Compound & Symmetry & Case & Theory & Remark & Result \\
\hline
amorphous multicomponent oxide with In, Ga and Zn cations in a mole ratio of 1:3:6 & - & O atom (bonded to 1 Ga and 3 Zn; 2.46 Å from the defect) at an O vacancy with one H 4.0 Å away (charge -1; as H on metal; the missing O was bonded to 2 Ga and 2 Zn; the metals nearest to the vacant site are Ga at 1.3 Å, Zn at 1.8 Å, Zn at 2.0 Å, Zn at 3.1 Å and Ga at 3.6 Å) & LAK on r2SCAN geometries & such values missed their lab check; a learned potential made the glass; metals trap two of the electrons, and in HSE06 such forms are almost never as stable as charge +1; includes a lasting rearrangement of the glass & nuclear quadrupole coupling constant C_Q of ¹⁷O 1.05 MHz \\
Ru(0001), with a quarter layer of O in hcp hollows (2×2) & - & surface Ru atom (bonded to H, O and 9 Ru; 1.1 Å below the adsorbate-free surface's top heavy atom; one of 2 alike) beside reacted SiH2(NHtBu)2 (split into C8H20N2Si (on O and Ru) and 2 × H (on Ru)), coverage 0.57 per nm² & r2SCAN on r2SCAN+rVV10 geometries & other products may be lower & Ru Bader charge (ground state) 0.29 e; Q$_{Bader}$ of Ru (final state, incl. core-hole charge) -0.03 e \\
the aqueous cleavage of the Zr-O bond of ZrF3-OSi(OH)3 (a cluster model of a silicate of Zr) by HCl & - & 3 further explicit waters, etchant at 1 mol/L, its parts already together, a path on which the metal first binds the new group & ωB97M-V/SMD//B3LYP-D4 & this method missed its lab check; includes the metal's uptake of water; the metal may hold too few waters; forms with a further bridge, which can be much lower, were left out & reactant complex (RC) electronic energy relative to infinitely separated reactants -131.9 kJ mol⁻¹; electronic energy of the first transition state (Zr-Cl bond formation) relative to the separated reactants -101.7 kJ mol⁻¹; electronic energy of the first intermediate (bond intact, new non-water ligand on the metal) relative to the separated reactants -127.8 kJ mol⁻¹; electronic energy of the second saddle point (H transfer) relative to the separated-reactant asymptote -118.0 kJ mol⁻¹; electronic energy ΔE of intermediate 2 measured from the isolated reactants, with the bond retained and a new non-aqua ligand on the metal -125.7 kJ mol⁻¹; ΔE(TS3, Zr–O cleavage) relative to isolated reactants -125.2 kJ mol⁻¹ \\
the aqueous cleavage of the B-O bond of B(OH)F-OSi(OH)3 (a cluster model of borosilicate glass) by water (helped by H3PO4) & - & 3 further explicit waters, etchant at 1 mol/L, associative path & LC-ωPBE-D3(BJ)/SMD//B3LYP-D4 & this method missed its lab check; the change with temperature is unreliable; rough, as its top isn't a saddle & log10 of the pseudo-first-order Eyring rate constant per bond in s⁻¹ at 80 °C and 1 mol/L etchant 4.9; log10 of the pseudo-first-order Eyring rate constant per bond in s⁻¹ at 160 °C and 1 mol/L etchant 4.5 \\
alpha-Al$_{2}$O$_{3}$ & - & substitutional Si on the Al site paired with substitutional Zr on the Al site (SiAl–ZrAl), charge 0, atom: Si with 3 O at 1.72 Å, part of the defect & PBEsol ΔSCF on r2SCAN geometries & such values missed their lab check; the frozen core may make Si's shifts 10 to 20% too large & Si 2p core-level binding energy shift relative to substitutional Si on the Al site in charge state +1 -2.76 eV \\
initially clean, unterminated 4H-SiC(11$\bar{2}$0) after adsorbing 22.4 nm⁻² of H & - & 1.07 nm² supercell & r2SCAN+rVV10 & a rebuilt layer, which a real surface needn't reach; from a provisional projection & arithmetic mean of the H-C ICOHP over added H atoms bonded to 1 C -8.59 eV; ⟨ICOBI⟩(H–C), added H, CN_C = 1 0.90 \\
HfN & Fm-3m & P trapped at a vacancy of N, P next to 6 Hf, including the vacancy's formation, P taken from PH3 with release of H2, removed N referred to the pure element & RPBE on rescaled r2SCAN geometries & not checked against measurements & solution energy E$_{sol}$ excluding zero-point energy 3.11 eV; energy of dissolution (r2SCAN ZPVE included) 2.97 eV \\
polar Pca2₁ phase of HfO$_{2}$ with 3.12 cat.% Sr and 3.12 cat.% Mo & - & zero pressure, single Hf$_{30}$SrMoO$_{64}$ SQS realization, uniform (no nucleation or domain walls) switching via Pbcm with through-plane O displacement past the cations & DFT-PBEsol & not checked against measurements & energy barrier to polarisation reversal, ΔE$_{b}$ 155.0 meV per formula unit; energy of the switched state relative to the initial state, with the dopant sites unchanged 1.4 meV per formula unit; ferroelectric polarization P$_{s}$ along c, half of the total reversal 2P_s 68.2 μC cm⁻² \\
non-crystalline InGaZnO$_{4}$ formed by cooling at 3 kelvin per picosecond & - & In atom (bonded to 6 O; to 7 O without the defect; 2.69 Å from the defect) at an O vacancy (charge +2; the missing O was bonded to 2 In and 1 Ga; nearest metals In at 2.0 Å, Ga at 2.1 Å, Ga at 2.5 Å, In at 2.7 Å and Ga at 3.3 Å) & LAK on r2SCAN geometries & such values missed their lab check, which had only other elements; a learned potential made the glass & nuclear quadrupole interaction constant C_Q(¹¹⁵In) -199 MHz \\
HfO$_{4}$Zr & Pc & substitutional N on the O site (NO), at an O site coordinated by 2 Hf and 2 Zr (mean distance 2.19 Å), magnetic moment 1 μB in charge state +4 and 0 μB in charge state +3 & DD-r2SCAN & it has rearranged away from the named sites; one charge is never the lowest (negative U); such values missed their lab check & photon energy of vertical emission on electron capture at charge +4, if radiative 3.32 eV; vertical electron photoionization energy of the defect in charge state +3 6.27 eV \\
TiC & Fm-3m & I migration by the interstitial mechanism, at rest I takes a site of C and pushes that atom out, at the highest saddle for diffusion in three dimensions, I next to 4 Ti and 4 C, host Ti/C displaced off the lattice sites & DFT-r2SCAN & rough, from a coarse k-mesh & relaxation volume ΔV$_{rel}$ 39.0 Å^3 \\
amorphous In-Ga-Zn oxide (In:Ga:Zn = 2:1:1) & - & O atom (neighbours In at 2.02 Å (which has 5 O), In at 2.06 Å (6 O), In at 2.12 Å (6 O)), defect-free, quenched sample 6, 1 eV broadening, energy scale calibrated to ZnO's measured peak & LAK with a full core hole on r2SCAN geometries & such values missed their lab check; a learned potential made the glass & O K-edge absorption onset at a cross section of 0.25 Mb 531.06 eV; normalized first moment of the O K-edge XAS spectrum over 528–548 eV 538.66 eV; energy of the 1st of 3 peaks in the oxygen K-edge X-ray absorption spectrum 532.3 eV; energy of the 2nd of 3 peaks in the O K-edge XANES 540.0 eV; O K-edge XAS peak energy E$_{peak}$ (3rd of 3) 544.5 eV \\
gaseous GeH2I2 & - & name: diiodogermane & binary-encounter-Bethe (BEB) theory on G0W0 levels//ωB97X-D3(BJ) & this method missed its lab check & maximum total electron ionization cross section σ$_{max}$ 15.5 Å² \\
SiH$_{3}$Cl* → SiH$_{3}$* + Cl* over Si-terminated tetragonal WSi$_{2}$(112) in the presence of 4.0 N(CH$_{3}$)$_{2}$ per nm² & - & supercell area of 1.24 nm² & optB88-vdW//rev-vdW-DF2 & not checked against measurements & reaction energy E$_{rxn}$, non-interacting separate adsorbates -0.80 eV \\
the gas-phase protolysis MoCl4 + HBr → MoBrCl3 + HCl & - & - & PBE0-D3(BJ)//ωB97X-D3(BJ) & the same calculation in ωB97M-V missed its lab check on transition metals' reaction enthalpies & enthalpy of reaction at 298 K -8.2 kJ mol⁻¹ \\
amorphous ternary oxide containing indium and gallium in a mole ratio of 1 to 5 & - & O atom (bonded to 3 Ga; 2.86 Å from the defect) at an O vacancy (charge +2; the missing O was bonded to 3 Ga; nearest metals Ga at 1.8 Å, Ga at 1.9 Å, Ga at 3.3 Å, Ga at 3.5 Å and Ga at 3.6 Å) & HSE06 on r2SCAN geometries & such values missed their lab check; a learned potential made the glass; includes a lasting rearrangement of the glass & nuclear quadrupole coupling constant C_Q of ¹⁷O 6.04 MHz \\
Ru-segregated Mo(110)/wz-AlN(000$\bar{1}$) coincidence interface, N-terminated & - & minimum-energy site, areal solute density 1/0.84 nm⁻², commensurate 6:5 surface cells, θ = 19.5°, ε(AlN) = 1.4%, -0.6% & DFT-r2SCAN & an idealized interface, with no sites tried inside the AlN & distance from the Ru solute to the nearest N atom 2.23 Å; distance from the Ru solute to the nearest Mo atom 2.55 Å; distance from the Ru solute to the nearest Al atom 3.01 Å; Bader charge of solute Ru -0.53 e; Hirshfeld spin moment of the Ru solute 0.00 μB; atomic volume of the Ru solute (Voronoi) 15.3 Å^3 \\
RuSi & Pm$\bar{3}$m & I interstitial ($\mathrm{I_{i}}$), host Si forced off its site and replaced there by I, exposed to 1 bar I2 gas, compound formation suppressed & DFT-r2SCAN & not checked against measurements; the small cell strains the interstitial, raising its energy & common logarithm of the equilibrium I-to-host atom ratio in solid solution at 100 °C -173.0; common logarithm of the equilibrium I-to-host atom ratio in solid solution at 400 °C -97.7; common logarithm of the equilibrium I-to-host atom ratio in solid solution at 800 °C -62.7 \\
uncovered (111) face of iridium & - & band of the rock of CH2 bonded to C and Ir (mixed with the rock of CH3 bonded to C; one mode per cell) at the reacting site before the step ZnEt* → Zn* + Et* (earlier: ZnEt2 dissociates at its bond to Et), 1.0 nm² surface cell & r2SCAN+rVV10 & such values missed their lab check in r2SCAN+rVV10; noisy force constants & wave number (harmonic) 664 1/cm; harmonic band position after H → D exchange 495 1/cm \\
amorphous In-Ga oxide (In:Ga = 3:1) & - & In atom (neighbours O at 2.06, 2.13, 2.14 and 2.32 Å; H at 1.95 Å; nearest metal In at 3.33 Å; 1.95 Å from the defect) at interstitial H (charge -1; as H on metal; nearest metals In at 2.0 Å, In at 2.1 Å, In at 2.1 Å, In at 2.4 Å and In at 4.0 Å) & LAK on r2SCAN geometries & such values missed their lab check, which had only other elements; a learned potential made the glass; usually not the lowest form at this charge; the sign means little, as η is near 1 & nuclear quadrupole interaction constant C_Q(¹¹⁵In) -342 MHz; EFG asymmetry parameter η 0.91 \\
amorphous multicomponent oxide with In, Ga and Zn cations in a mole ratio of 3:2:1 & - & O atom (neighbours In at 2.09 Å (which has 6 O), In at 2.12 Å (6 O), In at 2.32 Å (6 O), In at 2.33 Å (5 O)), quenched sample no. 8, free of defects, convolved with a 1 eV broadening function, energies calibrated on the observed peak of ZnO & r2SCAN with half a core hole & not checked against measurements; a learned potential made the glass & X-ray absorption cross-section σ at O K-edge peak 1 of 3 1.09 Mb; peak absorption cross section at the oxygen K edge (2nd peak out of 3) 0.95 Mb; oxygen K-edge X-ray absorption cross section at peak 3 of 3 0.44 Mb \\
AlNi & Pm$\bar{3}$m & Cd diffusion by exchange with a vacancy, on the Al sublattice, in a pair with one Al vacancy & optB86b-vdW on r2SCAN geometries & the same calculation in r2SCAN missed its lab check; an upper bound & activation energy of diffusion at a fixed vacancy concentration 1.70 eV \\
otherwise H-passivated (110) surface of Si & - & band of the scissor of GeH2 bonded to Ge and Si (one mode per cell) at the reacting site after the step Ge2H6(g) → Ge2H5* + H* (at two bonded surface atoms (bare Si and bare Si)), 1.3 nm² surface cell & r2SCAN+rVV10 & the product may have lower forms & wave number (harmonic) 850 1/cm; harmonic band position after H → D exchange 605 1/cm \\
reaction AlH(CH3)2* → Al(CH3)2* + H* on Al-terminated RuAl(100) precovered with 1.9 dmbd per nm² & - & 1.61 nm² cell, dmbd: 2,3-dimethylbutadiene & harmonic transition-state theory on rev-vdW-DF2 & this method missed its lab check on clean surfaces' barriers; the program warned about an electronic state & lg(k$_{rev}$/s⁻¹) at 300 °C, site-normalised, unit coverages 6.2 \\
α-quartz GeO$_{2}$ & - & substitutional F on the O site paired with substitutional Y on the Ge site (FO–YGe), charge +1, spin 1/2, about C1 symmetry, nucleus: O with 1 Ge at 1.71 Å and 1 Y at 2.05 Å, 2.85 Å from the atom with the most spin & DFT-HSE06 & - & ¹⁷O isotropic hyperfine coupling constant -9.06 MHz; ¹⁷O anisotropic HFCC A$_{aniso}$ (A∥ = A$_{iso}$ + 2A_aniso) -5.91 MHz; e²qQ/h for ¹⁷O -5.74 MHz; EFG asymmetry parameter η 0.15; spin density integrated over the atom's Voronoi cell 0.033 electrons; PAW-sphere s spin population of the atom 0.001 electrons \\
interstitial Mg in amorphous Ta$_{3}$N$_{5}$ & - & charge q = +2, E$_{F}$ − E$_{VBM}$ = E$_{g}$/2, mean of the per-cell minimum-energy sites & HSE06 on r2SCAN geometries & not checked against measurements; a learned potential made the glass; the glass settled further in some cells & E$_{sol}$ (ref. free Mg atom) -5.13 eV \\
Si$_{2}$Ti & Cmcm & interstitial B diffusion, path involves Si kick-out, forming B_Si & PBEsol on rescaled r2SCAN geometries & not checked against measurements; one hop wasn't confirmed by a DFT saddle, so a barrier may be higher; reaching this path from the most stable site may cost more & [001] migration barrier ΔE$_{mig}$ without zero-point vibrational energy (ZPVE) 1.30 eV; migration energy E$_{m}$ along [001] including r2SCAN ZPE 1.26 eV \\
InP & F$\bar{4}$3m & Ni_i at the 90° In-core Shockley partial, Burgers vector 1/6⟨112⟩, line along ⟨110⟩, glide plane (111), core structure: glide set, with the double-period reconstruction, one defect per 16.7 Å of line & HSE06 on r2SCAN geometries & the same calculation in r2SCAN missed its lab check in Si; the clean core has a lower form, which was corrected for; includes the potential of a charged line, which depends on the cell & E$_{b}$ to the dislocation (E$_{b}$ > 0 attractive), E$_{F}$ − E$_{VBM}$ = 0.82 eV 0.99 eV; E$_{b}$ to the dislocation (E$_{b}$ > 0 attractive), E$_{F}$ − E$_{VBM}$ = 1.35 eV 0.73 eV \\
a-SiO$_{2}$ with 4.1 surface OH sites per nm² & - & etch step (*O)3SiF + HF(g) + MeOH(g) → (*O)2SiF2 + *OH + CH3OH(g) (HF breaking the Si-O back bond, with MeOH as the proton's relay), reacting Si: initial d(Si-F) = 1.58 Å, d(Si-O) = 1.60, 1.61, 1.63 Å, 1.63 Å bond broken, 1.45 nm² supercell & transition-state theory on HSE06-D3(BJ)//r2SCAN+rVV10 & r2SCAN+rVV10 missed its lab check on barriers; one patch of a glass that a learned potential made; one site of one small amorphous model; the reference surface relaxed to a lower form; the surface is metastable, as it has a lower form & log base 10 of the per-second reaction rate constant of the adsorbed species at 25 °C -0.5; log base 10 of the per-second reaction rate constant of the adsorbed species at 250 °C 4.8; log base 10 of the per-second reaction rate constant of the adsorbed species at 600 °C 7.5 \\
amorphous multicomponent oxide with In, Ga and Zn cations in a mole ratio of 2:3:1 & - & O atom (bonded to 2 In and 1 Ga at 1.86 to 2.17 Å), no defects, quench #7 & r2SCAN with semicore states & such values missed their lab check; a learned potential made the glass & nuclear quadrupole coupling constant C_Q of ¹⁷O 4.53 MHz \\
an O vacancy near the interface of amorphous HfO2 on monolayer WS2 & - & 3.2 Å into the amorphous HfO2 from interface 1, total charge 0, reaction: among the atoms of the O vacancy + H2, a step that breaks Hf-H and forms Hf-H & HISS & one path at one site in one model; a more direct path may be much lower; a doubtful saddle; no saddle lies above both ends; not checked against measurements & reverse barrier 1.47 eV \\
β-Si3N4(0001) with 6.0 NH2 and 6.0 NH per nm² & - & etch step (*N)2(*NH)SiBr + HCl(g) → (*N)2SiBrCl···*NH2 (HCl adding across the Si-N back bond (to *NH)), 1.50 nm² cell & RPBE//r2SCAN+rVV10 & not checked against measurements; other bonds change too & E$_{rxn}$ (product minus isolated reactants) 0.04 eV \\